r2SCAN on r2SCAN+rVV10 geometries run on clean Ru(0001), N atom (bonded to 2 C and Mo) of intact adsorbed Mo(NMe2)4, coverage 0.99 per nm² (remark: the hole is probably overscreened in this small cell; a charge-transfer final state, so the main line may lie higher) finished: atoms-in-molecules (AIM) charge on N with the core vacancy present and its charge counted = -1.16 e, Bader electron gain ΔN of the adsorbate in response to core ionization (overestimates the transferred charge) = 0.88
rev-vdW-DF2 run on splitting of chemisorbed or physisorbed Al(CH3)2 into Al(CH3)* + CH3* on aluminum-terminated θ-CuAl2(001) (remark: this method missed its lab check) finished: Ea from the adsorbed reactant = 0.08 eV
r2SCAN with HSE06 band edges + a polaron self-interaction correction run on ZnInGaO4 (R3m, no. 160), beryllium on the gallium site (Be_Ga) (remark: such peaks were too low in GaN; this method missed its lab check on levels) finished: emission maximum assuming radiative electron capture by a center of charge 0 = 0.65 eV
r2SCAN-D4//ωB97X-D3(BJ) run on gas-phase dissociative ionization e⁻ + CuF(vtms) → CuF⁺ + SiMe3(vinyl) + 2 e⁻, vtms: vinyltrimethylsilane (remark: not checked against measurements) finished: thermochemical threshold at 0 K = 12.71 eV
ωB97M-V/SMD//B3LYP-D4 with no outer waters run on aqueous conversion of [Cu(C2H4NO2)(H2O)4]⁺ (octahedral, doublet, ligand bound by 1 amine N and 1 carboxyl O) to [Cu(C2H4NO2)(H2O)2]⁺ (square planar, doublet, ligand bound by 1 amine N and 1 carboxyl O), balanced by liquid water; ligand, in any protonation state: glycinate (remark: not checked against measurements) finished: standard ΔG at 25 °C = 5.5 kJ mol⁻¹
ωB97X-D3(BJ) run on gas-phase reaction CH3C(O)OH + Si(CH3)(OSiH3)3 → CH4 + Si(OSiH3)3(OC(O)(CH3)), second reactant: a molecular model of a methyl; surface modeled: a low-k organosilicate finished: d(H–C) of the new bond in the first product = 1.10 Å, H–C Mayer bond order in the first product (new bond) = 1.00, length of the newly formed Si–O bond in the second product = 1.68 Å, Mayer bond order between the newly bonded Si and O atoms in the second product = 1.11, Hirshfeld charge of the reaction-site Si atom in the second product = 0.62 e
harmonic transition-state theory on RPBE//rev-vdW-DF2 run on the reaction Ta(N(CH3)2)2* → Ta(N(CH3)2)* + N(CH3)2* on Al-terminated Al3Ta(110) finished: decadic logarithm of the forward rate coefficient in s⁻¹ at 200 °C = 5.3, decadic logarithm of the forward rate coefficient in s⁻¹ at 300 °C = 6.8, decadic logarithm of the forward rate coefficient in s⁻¹ at 400 °C = 7.8, log10 kb (s⁻¹ per site, unit coverages) at 300 °C = 4.9
rev-vdW-DF2 run on substitutional Sc at the Mo site 1.1 Å below the Si-terminated (112) surface of tetragonal MoSi2 finished: perpendicular height of scandium measured from the outermost atoms of the clean surface = -0.69 Å, off-center displacement of Sc = 0.46 Å, distance from the scandium atom to its nearest silicon neighbor = 2.64 Å, net charge on scandium (Bader partitioning) = 1.30 e, maximum atomic displacement d_max in the host = 0.48 Å
non-spin-polarized r2SCAN+rVV10//rev-vdW-DF2 run on the reaction CH2CO* → CH2C* + O* on Ir(211) (remark: the same calculation in rev-vdW-DF2 missed its lab check; these minima needn't be the lowest) finished: Ea (forward, from the last local minimum before the TS) = 0.381 eV, intrinsic reverse barrier from the local minimum adjoining the transition state on the product side = 0.621 eV
r2SCAN+rVV10 run on PH3/hydroxylated α-Al2O3(0001), bridging OH density 15.3 nm⁻², coverage 0.73 per nm², intact (remark: not checked against measurements) finished: E_ads (negative for stable adsorption) = -0.32 eV
PBE0-D3(BJ)//ωB97X-D3(BJ) run on gaseous RhS2⁺, triplet, rearranged, cation of: rhodium disulfide (remark: the singlet is spin-contaminated, so the true gap is probably about twice this; a ground state's spin is unsure) finished: E(singlet) − E(triplet) = 0.02 eV
HSE06//r2SCAN+rVV10 run on a-HfO2, initial OH density 6.7 nm⁻², OH → Br exchange 6.7 nm⁻², reaction OH(surface) + HBr(g) → Br(surface) + H2O(g), 1.20 nm² cell (remark: not checked against measurements; a rebuilt layer, which a real surface needn't reach; one patch of a glass that a learned potential made) finished: average ΔE of reaction over the coverage range from zero to the present coverage = -0.09 eV, mean ΔE_rxn from 5.0 nm⁻² up to this coverage = 0.41 eV